Calculated properties

## ditantalum silicide (Ta₂Si) in Ibam, niobium atom occupying a tantalum lattice site, doped with 25% niobium and biaxially strained by -1% in the (100) plane
LDA results
a-axis lattice constant: 6.032 angstrom
b: 6.164 angstrom
unit cell dimension c: 4.959 angstrom
mean distance between the dopant and its 15 nearest neighbours: 2.975 angstrom
change in cell volume per atom: 0.172 %

## C3 Hf2 N1 Zr2 in R3̄m
PBEsol results
a-axis lattice constant: 3.265 angstrom
unit cell dimension c: 31.97 angstrom